{"formula": "Au14CuGe", "sg": "Amm2", "case": "neutral V(Au) (site 1 of 7), 32-atom cell", "xc": "DFT (PBEsol)", "N(E) within ~0.4 eV of EF [states/eV per atom]": 0.336}
{"formula": "Al2Ta3(100) surface", "sg": "P4/mbm", "case": "17.3 Å film", "xc": "MACE-MPA-0 (machine-learned potential)", "surface formation energy [J m-2]": 2.3}
{"formula": "NiB", "sg": "Cmcm", "case": "neutral He interstitial, 24-atom cell", "xc": "LAK", "N(E) within ~0.4 eV of EF [states/eV per atom]": 0.282}
{"formula": "B12Hf(001) surface", "sg": "Fm-3m", "case": "7.3 Å film", "xc": "r2SCAN meta-GGA", "N(E) within ~0.2 eV of EF [states/eV per atom]": 0.203}
{"formula": "AsITe", "sg": "P21/m", "xc": "rVV10", "formation energy from the elements [eV atom⁻¹]": -0.3}
{"formula": "BaOsCoO6", "sg": "P312", "case": "neutral Ba interstitial, 27-atom cell", "xc": "r2SCAN meta-GGA", "maximum host-atom displacement [Å]": 0.567}
{"formula": "SeZn(11-20) surface", "sg": "R3m", "case": "8.0 Å film", "xc": "Stillinger-Weber (force field)", "surface formation energy [J m-2]": 1.0, "expt.": "SeZn (F-43m): surface energy = 0.6 J/m² ((110) face, fracture energy, fracture experiments)"}
{"formula": "GeTi3", "sg": "Cmcm", "xc": "r2SCAN meta-GGA", "lattice constant a [Å]": 6.089, "lattice parameter b [Å]": 9.201, "c-axis length [Å]": 4.562, "mass density [g/cc]": 5.620, "avg. NN distance rNN [Å]": 2.692, "mean bond length at the Ti site for 11-fold coordination [Å]": 2.817}
{"formula": "NbSn3S8", "sg": "P2/m", "xc": "HSE06+D3(BJ)", "calculated E_gap [eV]": 0.0}
{"formula": "C6Hf7N2Ta", "sg": "Cm", "case": "neutral Ta(Hf) (site 6 of 7), 48-atom cell", "xc": "r2SCAN meta-GGA", "average outward displacement of the defect's nearest neighbors [Å]": -0.041, "maximum host-atom displacement [Å]": 0.048}
{"formula": "F6PdTl2(110) surface", "sg": "Fm-3m", "case": "9.0 Å film", "xc": "r2SCAN+SOC", "remark": "doubtful: it includes the strain energy of another functional's geometry", "surface formation energy [J m-2]": 0.1}
{"formula": "Co2CuNb", "sg": "Fm-3m", "xc": "DFT (PBEsol)", "N(E) within ~0.2 eV of EF [states/eV per atom]": 0.379, "⟨vF⟩ [10⁵ m/s]": 3.481, "modulus of rigidity (Hill average) [GPa]": 57.56, "VRH-averaged elastic modulus E [GPa]": 159.5, "elastic constant C11 [GPa]": 250.8, "elastic constant C12 [GPa]": 223.6}